{"compound": "NSeZr2", "space_group": "P4/mmm, no. 123", "method": "DFT (PBE)", "D_calc [g/cc]": 6.903, "mean NN distance [angstrom]": 2.548, "lattice parameter a [angstrom]": 3.603, "c-axis lattice parameter [angstrom]": 5.103, "mean distance d_avg of the 6 nearest atoms from the Se site [angstrom]": 2.549}
{"compound": "w-BN", "space_group": "P63mc", "method": "DFT (PBEsol)", "D_calc [g/cc]": 3.502, "mean NN distance [angstrom]": 1.560, "lattice parameter a [angstrom]": 2.542, "c-axis lattice parameter [angstrom]": 4.205, "mean distance d_avg of the 4 nearest atoms from the B site [angstrom]": 1.563, "measured": "density = 3.487 g/cm³ (wurtzite), a = 2.55 Å (wurtzite, 300 K)"}